Calculated properties

1. cleavage of the Si–O bond in Si(CH3)2F-OSiH3, a molecular model of low-k organosilicate glass, by the OH⁻ ion in water, with 3 extra explicit water molecules and 1 M etchant, via an associative route: ωB97M-V/SMD//B3LYP-D4 (remark: this method missed its lab check) Gibbs energy of the reactant complex relative to the separated reactants (25 °C) 37.8 kJ/mol, Gibbs energy of the first transition state relative to the separated reactants (Si-O forms, 25 °C) 49.1 kJ/mol, Gibbs energy of the intermediate relative to the separated reactants (adduct, 25 °C) 19.4 kJ/mol, Gibbs energy of the second transition state relative to the separated reactants (Si-O breaks, 25 °C) 27.7 kJ/mol, Gibbs energy of the product complex relative to the separated reactants (25 °C) -4.1 kJ/mol
2. the aqueous cleavage of the Si-Si bond of Si(SiH3)2(OH)-SiH3 (a cluster model of silicon) by F⁻, no further explicit waters, etchant at 1 mol/L, associative path: ωB97M-V/C-PCM//B3LYP-D4 (remark: this method missed its lab check; with so few waters the separated reactants lie too high, so the etchant seems too reactive) Gibbs energy of the reactant complex relative to the separated reactants (25 °C) -37.5 kJ/mol, Gibbs energy of the first transition state relative to the separated reactants (Si-F forms, 25 °C) -16.4 kJ/mol, Gibbs energy of the first intermediate relative to the separated reactants (adduct, 25 °C) -47.7 kJ/mol, Gibbs energy of the second transition state relative to the separated reactants (Si-Si breaks, 25 °C) -20.9 kJ/mol, Gibbs energy of the second intermediate relative to the separated reactants (with the bond broken and a new group on the center, 25 °C) -31.2 kJ/mol, Gibbs energy of the third transition state relative to the separated reactants (H transfer, 25 °C) -26.4 kJ/mol
3. reaction of H3O⁺(aq) with the SiCN model cluster Si(NH2)3-N(CH3)SiH3 that hydrolyzes the Si–N bond, with 3 extra explicit water molecules and 1 M etchant, via an associative route: ωB97M-V/C-PCM//B3LYP-D4 (remark: this method missed its lab check) Gibbs energy of the reactant complex relative to the separated reactants (25 °C) -29.9 kJ/mol, Gibbs energy of the first transition state relative to the separated reactants (Si-O forms, 25 °C) -11.2 kJ/mol, Gibbs energy of the first intermediate relative to the separated reactants (adduct, 25 °C) -24.3 kJ/mol, Gibbs energy of the second transition state relative to the separated reactants (H transfer, 25 °C) 7.9 kJ/mol, Gibbs energy of the second intermediate relative to the separated reactants (adduct, 25 °C) -0.4 kJ/mol, Gibbs energy of the third transition state relative to the separated reactants (2 H transfers, 25 °C) 7.4 kJ/mol
4. neutral Si–O bond hydrolysis in Si(OSiH3)2(OCH3)–OSiH3 (SiO2 cluster model) in water, neat H₂O, associative path, 3 added explicit H₂O: r2SCAN-D4/SMD//B3LYP-D4 (remark: this method missed its lab check) Gibbs energy of the reactant complex relative to the separated reactants (25 °C) 16.9 kJ/mol, Gibbs energy of the first transition state relative to the separated reactants (Si-O forms, 25 °C) 58.5 kJ/mol, Gibbs energy of the first intermediate relative to the separated reactants (adduct, 25 °C) 53.8 kJ/mol, Gibbs energy of the second intermediate relative to the separated reactants (adduct, 25 °C) 72.7 kJ/mol, Gibbs energy of the third intermediate relative to the separated reactants (adduct, 25 °C) 70.0 kJ/mol, Gibbs energy of the fourth intermediate relative to the separated reactants (adduct, 25 °C) 69.4 kJ/mol
5. Nb-N scission by HCl at an oxidized Nb nitride surface (aqueous, cluster model NbO(OH)2-NHNbO(OH)2), explicit solvation by 3 extra waters, 1 molar etchant in preassociated form, bond from metal to entering group formed first: ωB97M-V/SMD//B3LYP-D4 (remark: this method missed its lab check; includes the metal's uptake of water; the metal may hold too few waters; forms with a further bridge, which can be much lower, were left out) Gibbs energy of the reactant complex relative to the separated reactants (25 °C) -85.0 kJ/mol, Gibbs energy of the first transition state relative to the separated reactants (Nb-Cl forms, 25 °C) -62.9 kJ/mol, Gibbs energy of the intermediate relative to the separated reactants (with the bond whole and a new group other than water on the metal, 25 °C) -90.7 kJ/mol, Gibbs energy of the product complex relative to the separated reactants (25 °C) -123.7 kJ/mol
6. Ti-O bond breaking by H2O, with assistance from NH3, in the water-solvated Ti(OH)3-OTi(OH)3 cluster model of TiO2, hydrolysis reaction, 3 additional explicit waters, etchant concentration 1 mol/L: LC-ωPBE-D3(BJ)/SMD//B3LYP-D4 (remark: this method missed its lab check; includes the metal's uptake of water; the metal may hold too few waters; forms with a further bridge, which can be much lower, were left out) Gibbs energy of the reactant complex relative to the separated reactants (25 °C) -11.3 kJ/mol, Gibbs energy of the transition state relative to the separated reactants (Ti-O breaks, 25 °C) 30.1 kJ/mol, Gibbs energy of the product complex relative to the separated reactants (25 °C) 10.4 kJ/mol
7. the aqueous oxidation of the Si-Si bond of Si(OH)3-SiH3 (a cluster model of silicon) by peracetic acid, 3 further explicit waters, etchant at 1 mol/L, multistep oxidation: ωB97M-V/C-PCM//B3LYP-D4 (remark: this method missed its lab check) Gibbs energy of the reactant complex relative to the separated reactants (25 °C) 19.8 kJ/mol, Gibbs energy of the first transition state relative to the separated reactants (Si-O forms, 25 °C) 87.0 kJ/mol, Gibbs energy of the intermediate relative to the separated reactants (adduct, 25 °C) 67.4 kJ/mol, Gibbs energy of the second transition state relative to the separated reactants (Si-O forms, Si-Si breaks and O-O breaks, 25 °C) 80.9 kJ/mol, Gibbs energy of the product complex relative to the separated reactants (25 °C) -539.1 kJ/mol
8. the aqueous cleavage of the Si-O bond of Si(OH)3-OCH3 (a cluster model of deposited SiO2) by OH⁻, 3 further explicit waters, etchant at 1 mol/L, associative path: DLPNO-CCSD(T)/CBS//B3LYP-D4 plus ωB97M-V/SMD solvation (remark: this method missed its lab check) Gibbs energy of the reactant complex relative to the separated reactants (25 °C) -9.0 kJ/mol, Gibbs energy of the first transition state relative to the separated reactants (Si-O forms, 25 °C) 42.0 kJ/mol, Gibbs energy of the intermediate relative to the separated reactants (adduct, 25 °C) 3.2 kJ/mol, Gibbs energy of the second transition state relative to the separated reactants (Si-O breaks, 25 °C) 35.2 kJ/mol, Gibbs energy of the product complex relative to the separated reactants (25 °C) -11.8 kJ/mol
9. Si–Br cleavage reaction of SiH3-Br with OH⁻ in water, microsolvated by 3 additional H2O, c(etchant) = 1 mol/L, direct path without an adduct: DLPNO-CCSD(T)/CBS//B3LYP-D4 plus ωB97M-V/SMD solvation (remark: this method missed its lab check) Gibbs energy of the reactant complex relative to the separated reactants (25 °C) 31.7 kJ/mol, Gibbs energy of the product complex relative to the separated reactants (25 °C) -108.5 kJ/mol
10. HF-aided reaction of liquid water with SiH2(SiH3)-Br (a cluster model of silicon after a halogen etch) that breaks the Si-Br bond, with 3 extra explicit water molecules and 1 M etchant, via an associative route: ωB97M-V/C-PCM//B3LYP-D4 (remark: this method missed its lab check) Gibbs energy of the reactant complex relative to the separated reactants (25 °C) 30.0 kJ/mol, Gibbs energy of the intermediate relative to the separated reactants (adduct, 25 °C) 14.4 kJ/mol, Gibbs energy of the second transition state relative to the separated reactants (Si-Br breaks and 2 H transfers, 25 °C) 21.1 kJ/mol, Gibbs energy of the product complex relative to the separated reactants (25 °C) 4.4 kJ/mol
11. HF2⁻-induced Si-Si cleavage in water of the SiH2-SiH2 linkage in the cyclic a-Si model cluster SiH2(SiH2)3, with 3 extra explicit water molecules and 1 M etchant, via an associative route: PBE0-D3(BJ)/SMD//B3LYP-D4 (remark: this method missed its lab check) Gibbs energy of the reactant complex relative to the separated reactants (25 °C) 28.9 kJ/mol, Gibbs energy of the first transition state relative to the separated reactants (Si-F forms, 25 °C) 58.6 kJ/mol, Gibbs energy of the first intermediate relative to the separated reactants (adduct, 25 °C) 49.7 kJ/mol, Gibbs energy of the second transition state relative to the separated reactants (Si-Si breaks, 25 °C) 61.1 kJ/mol, Gibbs energy of the second intermediate relative to the separated reactants (with the bond broken and a new group on the center, 25 °C) 46.3 kJ/mol, Gibbs energy of the product complex relative to the separated reactants (25 °C) -86.2 kJ/mol
12. aqueous cleavage of the Sn-O bond of Sn(OH)3-OGa(OH)2(H2O) (a cluster model of an oxide of In, Ga, Zn or Sn, such as IGZO or ITO) by oxalic acid, 3 added explicit waters, c(etchant) = 1 mol/L, via initial addition of the new group to the metal: PBE0-D3(BJ)/SMD//B3LYP-D4 (remark: this method missed its lab check; includes the metal's uptake of water; the metal may hold too few waters; forms with a further bridge, which can be much lower, were left out) Gibbs energy of the reactant complex relative to the separated reactants (25 °C) -43.7 kJ/mol, Gibbs energy of the first transition state relative to the separated reactants (Sn-O forms, 25 °C) -37.8 kJ/mol, Gibbs energy of the first intermediate relative to the separated reactants (with the bond whole and a new group other than water on the metal, 25 °C) -82.1 kJ/mol, Gibbs energy of the second transition state relative to the separated reactants (Sn-O forms, 25 °C) -35.0 kJ/mol, Gibbs energy of the second intermediate relative to the separated reactants (with the bond whole and a new group other than water on the metal, 25 °C) -110.7 kJ/mol, Gibbs energy of the third transition state relative to the separated reactants (Sn-O breaks, 25 °C) -68.5 kJ/mol
13. OH⁻-induced cleavage in water of the Ge–Si bond in a Ge(OSiH3)3-SiH3 cluster representing SiGe below its native oxide layer, with 3 extra explicit water molecules and 1 M etchant, via an associative route: ωB97M-V/C-PCM//B3LYP-D4 (remark: this method missed its lab check) Gibbs energy of the reactant complex relative to the separated reactants (25 °C) 44.7 kJ/mol, Gibbs energy of the first intermediate relative to the separated reactants (adduct, 25 °C) -16.5 kJ/mol, Gibbs energy of the second transition state relative to the separated reactants (Ge-Si breaks, 25 °C) 84.0 kJ/mol, Gibbs energy of the second intermediate relative to the separated reactants (with the bond broken and a new group on the center, 25 °C) 84.2 kJ/mol, Gibbs energy of the third transition state relative to the separated reactants (H transfer, 25 °C) 85.1 kJ/mol, Gibbs energy of the product complex relative to the separated reactants (25 °C) -60.2 kJ/mol
14. the aqueous cleavage of the Si-O bond of Si(OH)3-OB(OH)3⁻ (a cluster model of borosilicate glass) by OH⁻, 3 further explicit waters, etchant at 1 mol/L, associative path: ωB97M-V/SMD//B3LYP-D4 (remark: this method missed its lab check; continuum solvation is poor at so high a charge) Gibbs energy of the reactant complex relative to the separated reactants (25 °C) -2.6 kJ/mol, Gibbs energy of the first transition state relative to the separated reactants (Si-O forms, 25 °C) 57.3 kJ/mol, Gibbs energy of the intermediate relative to the separated reactants (adduct, 25 °C) 35.3 kJ/mol, Gibbs energy of the second transition state relative to the separated reactants (Si-O breaks and H transfer, 25 °C) 53.5 kJ/mol, Gibbs energy of the product complex relative to the separated reactants (25 °C) 7.7 kJ/mol
15. Si–N bond cleavage in the silicon nitride cluster model Si(NH2)3-NHSiH3 by F⁻ with NH4⁺ in aqueous solution, reactants plus 3 explicit H2O, preformed etchant complex conc. 1 M, associative mechanism: ωB97M-V/C-PCM//B3LYP-D4 (remark: this method missed its lab check) Gibbs energy of the reactant complex relative to the separated reactants (25 °C) 33.1 kJ/mol, Gibbs energy of the first transition state relative to the separated reactants (Si-F forms, 25 °C) 60.7 kJ/mol, Gibbs energy of the first intermediate relative to the separated reactants (adduct, 25 °C) 39.6 kJ/mol, Gibbs energy of the second transition state relative to the separated reactants (H transfer, 25 °C) 58.2 kJ/mol, Gibbs energy of the second intermediate relative to the separated reactants (adduct, 25 °C) 32.5 kJ/mol, Gibbs energy of the product complex relative to the separated reactants (25 °C) -39.1 kJ/mol
16. aqueous oxidation of the Si-C bond of Si(OH)3-CH2SiH3 (a cluster model of SiC or SiCO) by HO2⁻, reactants plus 3 explicit H2O, etchant conc. 1 M, multistep oxidative route: PBE0-D3(BJ)/SMD//B3LYP-D4 (remark: this method missed its lab check) Gibbs energy of the reactant complex relative to the separated reactants (25 °C) -15.6 kJ/mol, Gibbs energy of the first transition state relative to the separated reactants (Si-O forms, 25 °C) 36.3 kJ/mol, Gibbs energy of the intermediate relative to the separated reactants (adduct, 25 °C) 25.3 kJ/mol, Gibbs energy of the second transition state relative to the separated reactants (C-O forms, Si-C breaks, O-O breaks and H transfer, 25 °C) 98.9 kJ/mol, Gibbs energy of the product complex relative to the separated reactants (25 °C) -307.3 kJ/mol
17. aqueous cleavage of the Si-N bond of SiF3-N(SiH3)2 (a cluster model of silicon nitride) by NH2OH (by its O), with 3 extra explicit water molecules and 1 M etchant, via an associative route: PBE0-D3(BJ)/SMD//B3LYP-D4 (remark: this method missed its lab check) Gibbs energy of the reactant complex relative to the separated reactants (25 °C) 32.4 kJ/mol, Gibbs energy of the first transition state relative to the separated reactants (Si-O forms and H transfer, 25 °C) 44.1 kJ/mol, Gibbs energy of the first intermediate relative to the separated reactants (adduct, 25 °C) -22.2 kJ/mol, Gibbs energy of the second transition state relative to the separated reactants (2 H transfers, 25 °C) 28.5 kJ/mol, Gibbs energy of the second intermediate relative to the separated reactants (adduct, 25 °C) 15.8 kJ/mol, Gibbs energy of the third transition state relative to the separated reactants (Si-O forms, 25 °C) 39.8 kJ/mol
18. neutral Ga–P bond hydrolysis in Ga(OH)2(H2O)–PH2 (GaP cluster model) in water, no further explicit waters, etchant at 1 mol/L, hydrolysis: r2SCAN-D4/SMD//B3LYP-D4 (remark: this method missed its lab check; includes the metal's uptake of water; the metal may hold too few waters) Gibbs energy of the reactant complex relative to the separated reactants (25 °C) -2.0 kJ/mol, Gibbs energy of the first transition state relative to the separated reactants (2 H transfers, 25 °C) 62.3 kJ/mol, Gibbs energy of the intermediate relative to the separated reactants (with the bond whole and no new group other than water on the metal, 25 °C) 9.8 kJ/mol, Gibbs energy of the product complex relative to the separated reactants (25 °C) 4.6 kJ/mol
19. oxidation of the Ge-Sn bond in the GeSn cluster model Ge(OH)3-SnH3 by aqueous peracetic acid, reactants plus 3 explicit H2O, etchant conc. 1 M, multistep oxidative route: r2SCAN-D4/SMD//B3LYP-D4 (remark: this method missed its lab check) Gibbs energy of the reactant complex relative to the separated reactants (25 °C) 17.2 kJ/mol, Gibbs energy of the first transition state relative to the separated reactants (Sn-O forms and Ge-Sn breaks, 25 °C) 81.4 kJ/mol, Gibbs energy of the intermediate relative to the separated reactants (with the bond broken and nothing in its place, 25 °C) 67.6 kJ/mol, Gibbs energy of the second transition state relative to the separated reactants (Ge-O forms, O-O breaks and H transfer, 25 °C) 65.4 kJ/mol, Gibbs energy of the product complex relative to the separated reactants (25 °C) -345.2 kJ/mol
20. the aqueous cleavage of the Si-O bond of Si(OH)3-OSi(OH)3 (a cluster model of SiO2) by water (helped by HF), 3 further explicit waters, etchant at 1 mol/L, associative path: LC-ωPBE-D3(BJ)/SMD//B3LYP-D4 (remark: this method missed its lab check) Gibbs energy of the reactant complex relative to the separated reactants (25 °C) 13.4 kJ/mol, Gibbs energy of the first transition state relative to the separated reactants (Si-O forms and 2 H transfers, 25 °C) 87.2 kJ/mol, Gibbs energy of the intermediate relative to the separated reactants (adduct, 25 °C) 73.4 kJ/mol, Gibbs energy of the second transition state relative to the separated reactants (Si-O breaks and 2 H transfers, 25 °C) 86.6 kJ/mol, Gibbs energy of the product complex relative to the separated reactants (25 °C) 33.0 kJ/mol
21. aqueous cleavage of the Sn-O bond of Sn(CH3)(OH)2-OSn(OH)2CH3 (a cluster model of a tin-oxo resist) by acetic acid, 3 added explicit waters, c(etchant) = 1 mol/L, via initial addition of the new group to the metal: LC-ωPBE-D3(BJ)/SMD//B3LYP-D4 (remark: this method missed its lab check; includes the metal's uptake of water; the metal may hold too few waters; forms with a further bridge, which can be much lower, were left out) Gibbs energy of the reactant complex relative to the separated reactants (25 °C) -6.3 kJ/mol, Gibbs energy of the intermediate relative to the separated reactants (with the bond whole and a new group other than water on the metal, 25 °C) -26.0 kJ/mol, Gibbs energy of the product complex relative to the separated reactants (25 °C) -16.4 kJ/mol
22. aqueous cleavage of the Ga-N bond of [Ga(OH)3-NH2]⁻ (a cluster model of GaN in an alkali) by acid hydrolysis with H3O⁺, hydrolysis reaction, 3 additional explicit waters, etchant concentration 1 mol/L: LC-ωPBE-D3(BJ)/SMD//B3LYP-D4 (remark: this method missed its lab check; includes the metal's uptake of water; the metal may hold too few waters) Gibbs energy of the reactant complex relative to the separated reactants (25 °C) -96.5 kJ/mol, Gibbs energy of the transition state relative to the separated reactants (Ga-N breaks, 25 °C) -53.3 kJ/mol, Gibbs energy of the product complex relative to the separated reactants (25 °C) -91.7 kJ/mol
23. aqueous cleavage of the Si-N bond of Si(NH2)3-NH2 (a cluster model of silicon nitride) by NH2OH (by its O), with 3 extra explicit water molecules and 1 M etchant, via an associative route: LC-ωPBE-D3(BJ)/SMD//B3LYP-D4 (remark: this method missed its lab check) Gibbs energy of the reactant complex relative to the separated reactants (25 °C) 10.4 kJ/mol, Gibbs energy of the first transition state relative to the separated reactants (Si-O forms, 25 °C) 61.8 kJ/mol, Gibbs energy of the intermediate relative to the separated reactants (adduct, 25 °C) -4.4 kJ/mol, Gibbs energy of the second transition state relative to the separated reactants (Si-N breaks, 25 °C) 9.7 kJ/mol, Gibbs energy of the product complex relative to the separated reactants (25 °C) -42.3 kJ/mol
24. the aqueous cleavage of the Si-O bond of Si(CH3)3-OSi(OH)3 (a cluster model of a silylated oxide or low-k film) by H3PO4 with H3O⁺, 3 further explicit waters, etchant at 1 mol/L, its parts already together, direct path with no adduct: PBE0-D3(BJ)/SMD//B3LYP-D4 (remark: this method missed its lab check) Gibbs energy of the reactant complex relative to the separated reactants (25 °C) 11.8 kJ/mol, Gibbs energy of the transition state relative to the separated reactants (Si-O forms, Si-O breaks and 2 H transfers, 25 °C) 100.0 kJ/mol, Gibbs energy of the product complex relative to the separated reactants (25 °C) -0.6 kJ/mol
25. the aqueous cleavage of the Si-N bond of Si(NHSiH3)2F-NHSiH3 (a cluster model of silicon nitride) by HF with acetic acid, 3 further explicit waters, etchant at 1 mol/L, its parts already together, associative path: LC-ωPBE-D3(BJ)/SMD//B3LYP-D4 (remark: this method missed its lab check) Gibbs energy of the reactant complex relative to the separated reactants (25 °C) 29.7 kJ/mol, Gibbs energy of the first transition state relative to the separated reactants (Si-F forms, 25 °C) 49.2 kJ/mol, Gibbs energy of the first intermediate relative to the separated reactants (adduct, 25 °C) 24.9 kJ/mol, Gibbs energy of the second intermediate relative to the separated reactants (adduct, 25 °C) -9.9 kJ/mol, Gibbs energy of the third intermediate relative to the separated reactants (adduct, 25 °C) -11.2 kJ/mol, Gibbs energy of the third transition state relative to the separated reactants (Si-N breaks, 25 °C) 7.8 kJ/mol
26. aqueous cleavage of the Si-O bond of Si(OH)-O at a corner of the cube Si8O12, whose other corners bear H (a cluster model of SiO2) by HF with H3O⁺, reactants plus 3 explicit H2O, preformed etchant complex conc. 1 M, associative mechanism: r2SCAN-D4/SMD//B3LYP-D4 (remark: this method missed its lab check) Gibbs energy of the reactant complex relative to the separated reactants (25 °C) 24.0 kJ/mol, Gibbs energy of the first transition state relative to the separated reactants (Si-F forms and H transfer, 25 °C) 86.3 kJ/mol, Gibbs energy of the first intermediate relative to the separated reactants (adduct, 25 °C) 28.1 kJ/mol, Gibbs energy of the second intermediate relative to the separated reactants (adduct, 25 °C) 44.5 kJ/mol, Gibbs energy of the third transition state relative to the separated reactants (Si-O breaks and H transfer, 25 °C) 60.8 kJ/mol, Gibbs energy of the product complex relative to the separated reactants (25 °C) 11.5 kJ/mol
27. the aqueous oxidation of the Si-Si bond of Si(OH)-Si at a corner of a ten-atom cage cut from silicon and capped with H, as on a (111) face (a cluster model of silicon) by H2O2, 3 further explicit waters, etchant at 1 mol/L, multistep oxidation: r2SCAN-D4/SMD//B3LYP-D4 (remark: this method missed its lab check) Gibbs energy of the reactant complex relative to the separated reactants (25 °C) 14.1 kJ/mol, Gibbs energy of the first intermediate relative to the separated reactants (adduct, 25 °C) 66.5 kJ/mol, Gibbs energy of the second transition state relative to the separated reactants (H transfer, 25 °C) 73.8 kJ/mol, Gibbs energy of the second intermediate relative to the separated reactants (adduct, 25 °C) 64.8 kJ/mol, Gibbs energy of the third transition state relative to the separated reactants (Si-O forms, Si-Si breaks, O-O breaks and 2 H transfers, 25 °C) 62.2 kJ/mol, Gibbs energy of the product complex relative to the separated reactants (25 °C) -476.9 kJ/mol
28. the aqueous cleavage of the Zn-O bond of Zn(OH)(H2O)2-OGa(OH)2(H2O) (a cluster model of an oxide of In, Ga, Zn or Sn, such as IGZO or ITO) by HF2⁻, 3 further explicit waters, etchant at 1 mol/L, a path on which the metal first binds the new group: PBE0-D3(BJ)/SMD//B3LYP-D4 (remark: this method missed its lab check; includes the metal's uptake of water; the metal may hold too few waters; forms with a further bridge, which can be much lower, were left out) Gibbs energy of the reactant complex relative to the separated reactants (25 °C) -15.5 kJ/mol, Gibbs energy of the first transition state relative to the separated reactants (Zn-F forms, 25 °C) -0.8 kJ/mol, Gibbs energy of the first intermediate relative to the separated reactants (with the bond whole and a new group other than water on the metal, 25 °C) -23.3 kJ/mol, Gibbs energy of the second transition state relative to the separated reactants (Zn-F forms, 25 °C) -2.4 kJ/mol, Gibbs energy of the second intermediate relative to the separated reactants (with the bond whole and a new group other than water on the metal, 25 °C) -19.2 kJ/mol, Gibbs energy of the third transition state relative to the separated reactants (Zn-O breaks, 25 °C) -3.6 kJ/mol
29. the aqueous cleavage of the Si-O bond of Si(CH2SiH3)(OH)2-OSiH3 (a cluster model of a low-k film or a silane's monolayer) by OH⁻, 3 further explicit waters, etchant at 1 mol/L, associative path: r2SCAN-D4/SMD//B3LYP-D4 (remark: this method missed its lab check) Gibbs energy of the reactant complex relative to the separated reactants (25 °C) -21.6 kJ/mol, Gibbs energy of the first transition state relative to the separated reactants (Si-O forms, 25 °C) 42.4 kJ/mol, Gibbs energy of the intermediate relative to the separated reactants (adduct, 25 °C) 21.7 kJ/mol, Gibbs energy of the second transition state relative to the separated reactants (Si-O breaks, 25 °C) 35.4 kJ/mol, Gibbs energy of the product complex relative to the separated reactants (25 °C) -20.5 kJ/mol
30. neutral Si–N bond hydrolysis in Si(NH2)3–NHSi(CH3)3 (SiCN cluster model) in water, neat H₂O, associative path, 3 added explicit H₂O: r2SCAN-D4/SMD//B3LYP-D4 (remark: this method missed its lab check) Gibbs energy of the reactant complex relative to the separated reactants (25 °C) 2.1 kJ/mol, Gibbs energy of the first transition state relative to the separated reactants (Si-O forms, 25 °C) 66.3 kJ/mol, Gibbs energy of the first intermediate relative to the separated reactants (adduct, 25 °C) -11.4 kJ/mol, Gibbs energy of the second transition state relative to the separated reactants (H transfer, 25 °C) 10.7 kJ/mol, Gibbs energy of the second intermediate relative to the separated reactants (adduct, 25 °C) 7.8 kJ/mol, Gibbs energy of the third transition state relative to the separated reactants (H transfer, 25 °C) 3.9 kJ/mol
31. the aqueous cleavage of the Al-O bond of Al(OH)2(H2O)-OSi(OH)3 (a cluster model of a silicate of Al) by H3PO4, 3 further explicit waters, etchant at 1 mol/L, a path on which the metal first binds the new group: PBE0-D3(BJ)/SMD//B3LYP-D4 (remark: this method missed its lab check; includes the metal's uptake of water; the metal may hold too few waters; forms with a further bridge, which can be much lower, were left out) Gibbs energy of the reactant complex relative to the separated reactants (25 °C) -26.2 kJ/mol, Gibbs energy of the first transition state relative to the separated reactants (Al-O forms, 25 °C) -0.9 kJ/mol, Gibbs energy of the first intermediate relative to the separated reactants (with the bond whole and a new group other than water on the metal, 25 °C) -7.5 kJ/mol, Gibbs energy of the second transition state relative to the separated reactants (2 H transfers, 25 °C) -8.6 kJ/mol, Gibbs energy of the second intermediate relative to the separated reactants (with the bond whole and a new group other than water on the metal, 25 °C) -45.3 kJ/mol, Gibbs energy of the third transition state relative to the separated reactants (2 H transfers, 25 °C) -10.4 kJ/mol
32. the aqueous cleavage of the Si-N bond of Si(CH3)(OH)2-NHSiH3 (a cluster model of SiCN) by HF with H3O⁺, 3 further explicit waters, etchant at 1 mol/L, its parts already together, associative path: r2SCAN-D4/SMD//B3LYP-D4 (remark: this method missed its lab check) Gibbs energy of the reactant complex relative to the separated reactants (25 °C) 4.6 kJ/mol, Gibbs energy of the first transition state relative to the separated reactants (Si-F forms and 2 H transfers, 25 °C) 23.2 kJ/mol, Gibbs energy of the first intermediate relative to the separated reactants (adduct, 25 °C) -8.9 kJ/mol, Gibbs energy of the second intermediate relative to the separated reactants (adduct, 25 °C) -3.3 kJ/mol, Gibbs energy of the product complex relative to the separated reactants (25 °C) -67.6 kJ/mol